Task: estimate the r2SCAN result for a free-standing (111) slab, 0.62 nm thick, of NiSi2 (Fm-3m, No. 225) (atomic layers: 6, termination: Si on Ni (both surfaces), as-cut outer layer spacing: 0.78 Å, adsorbate: H (ordered, top surface), coverage: 8 atoms/nm², temperature: 300 K, current direction: [10-1]) (remark: not checked against measurements; magnetic here, unlike the bulk, perhaps spuriously).
Answer: Sharvin conductance per unit width 4.19 G₀/nm, specific ballistic conductance G_b/A 0.522 ×10¹⁵ S/m², ballistic G/A as a fraction of the bulk value 0.948, conductivity normalised by its bulk value at the same constant τ 0.906 and majority-spin fraction of the ballistic conductance 37 %

Task: estimate the ωB97M-V//ωB97X-D3(BJ) result for the gas-phase dissociative ionization e⁻ + Si(NH2)(NMe2)3 → Si(NH2)(NMe2)2⁺ + NMe2 + 2 e⁻ (remark: not checked against measurements).
Answer: thermodynamic energy threshold E_thr at 0 K 9.21 eV

Q: What does HSE06-D3(BJ)//r²SCAN+rVV10 give for the reaction O-H* + Hf(MeCp)2Me(OMe) → O-Hf(MeCp)2(OMe)* + CH4 (Hf(MeCp)2Me(OMe) = methoxo(methyl)bis(methylcyclopentadienyl)hafnium) at a full inhibitor layer of trimethoxy(propyl)silane (bound by Si(nPr)(OMe)3 + H* → SiC5H13O2* + CH4O; 2.5 per nm²), less one molecule per cell, on amorphous HfO2 with 6.7 OH/nm² (simulation cell cross-section 1.19 nm²) (remark: not checked against measurements; a spectator ligand has slipped on or left its metal; one patch of a glass that a learned potential made)?
A: The transition-state level, with the zero of energy at the separated reactants is 0.91 eV, the activation barrier from the adsorbed state is 2.12 eV and the inhibitor-induced shift in transition-state energy (inhibited minus uninhibited surface, each at its best site) is 1.58 eV.

Task: estimate the harmonic transition-state theory on RPBE//rev-vdW-DF2 result for the splitting of surface-bound HCO into surface-bound CO and one hydrogen adatom on the molybdenum/silicon-terminated (110) face of tetragonal MoSi2.
Answer: log10(k_f/s⁻¹) at 200 °C 6.1, log10(k_f/s⁻¹) at 300 °C 7.5, log10(k_f/s⁻¹) at 400 °C 8.5 and log₁₀(k_−1/s⁻¹), reverse step, per site with θ = 1 for each reacting adsorbate, T = 300 °C 0.3

Task: estimate the r²SCAN+rVV10 result for the 180° domain wall on (10-10) in wurtzite MgSe (the zigzag inversion boundary IDB*, at -3% biaxial strain across the polar axis) (remark: this method missed its lab check).
Answer: interfacial expansion normal to the DW 7 pm

Task: estimate the DD-r²SCAN result for W at the Hf position in ordered Hf0.5Zr0.5O2 (Pc, No. 7) (total magnetic moment 1 μB for q = +1 and 2 μB for q = 0) (remark: such values missed their lab check).
Answer: vertical optical emission energy, conduction band to defect, charge +1 before capture 1.66 eV and vertical photoionization energy for electron emission from charge state 0 3.61 eV

Q: What does r²SCAN+rVV10 give for an orthorhombic (Pca2_1) Hf0.5Zr0.5O2(111) ferroelectric capacitor with Ru(0001) electrodes at zero bias (6 cation planes thick, ordered alloy, at +1% biaxial strain, hcp Ru strained to fit the film, abrupt single-domain model, polarization counted from cubic fluorite, planes counted from the interface that the polarization points away from) (remark: not checked against measurements)?
A: The mean QTAIM charge of the cations in cation plane 1 is 2.57 e, the mean QTAIM charge of the cations in cation plane 2 is 2.67 e, the mean QTAIM charge of the cations in cation plane 3 is 2.68 e, the mean QTAIM charge of the cations in cation plane 4 is 2.68 e, the mean QTAIM charge of the cations in cation plane 5 is 2.67 e and the mean QTAIM charge of the cations in cation plane 6 is 2.52 e.

Q: What does HSE06 give for vacant O site near the boundary between non-crystalline HfO2 and non-crystalline InGaZnO4 (interface 2, depth 0.1 Å into a-InGaZnO4, CN(Hf) = 2, CN(In) = 1, CN(Zn) = 1) (remark: one site in one model; one charge is only metastable; a nearby site is lower; a lower state of another sort isn't counted; a lower structure may be missing; this method missed its lab check)?
A: The thermodynamic charge-state transition energy (+2/0) measured from the valence band top of amorphous InGaZnO4 is 3.75 eV, the trap level (+2/0) below E_C of a-InGaZnO4 is -1.12 eV, the thermodynamic charge-state transition energy (+2/0) measured from the valence band top of amorphous HfO2 is 3.22 eV and the trap level (+2/0) below E_C of a-HfO2 is 2.34 eV.

Task: estimate the ωB97M-V//r²SCAN+rVV10 result for the reaction Al(CH3)3(g) → Al(CH3)2* + CH3* (dissociative adsorption; Al(CH3)2 goes to the N atom and CH3 to the Ga atom) at two top atoms that surface each other across a trough (bare Ga and bare N) on bare GaN(10-10) (periodic surface cell, 1.32 nm²) (remark: not checked against measurements).
Answer: E_ads before reaction (negative = bound) -2.23 eV and reaction energy relative to the separated reactants -2.51 eV

Task: estimate the r2SCAN result for interstitial O in loosely packed, low-density amorphous InGaZnO4 (5.24 g/cm³) (charge 0, as a peroxide ion, with O bonded to In at 2.14 Å, In at 2.15 Å, and O bonded to Zn at 2.04 Å, In at 2.28 Å) (remark: a learned potential made the glass).
Answer: O–O bond distance 1.533 Å, largest harmonic vibrational wavenumber with only the defect atoms free to move 818 cm⁻¹ and average net Bader charge on that O -0.73 e

Task: estimate the HSE06-D3(BJ) on r²SCAN+rVV10 geometries result for the AbA CaC AcA CaC AbA polytype of 5-layer WS2 (stacking notation starts at the bottom, capitals mark anions) (remark: not checked against measurements).
Answer: potential step (top vacuum minus bottom vacuum) 0.0 mV and out-of-plane polarization P_2D (positive upward) 0.000 pC/m

Task: estimate the ωB97M-V/C-PCM//B3LYP-D4 result for the Si–H bond-breaking reaction of SiH2(GeH3)–H, a cluster model for SiGe, with HF2⁻(aq) (3 additional explicit water molecules, 1 M etchant, associative mechanism) (remark: this method missed its lab check).
Answer: free energy of the pre-reaction complex with respect to the isolated reactants at 25 °C 39.8 kJ/mol, G(TS1) − G(separated reactants) for Si–F formation at 25 °C 56.8 kJ/mol, Gibbs free energy of the intermediate (adduct) relative to the separated reactants at 25 °C 48.8 kJ/mol, free energy of the second transition state (Si–H bond breaking and hydrogen transfer) with respect to the isolated reactants at 25 °C 76.4 kJ/mol and G(product complex) − G(separated reactants) at 25 °C -50.0 kJ/mol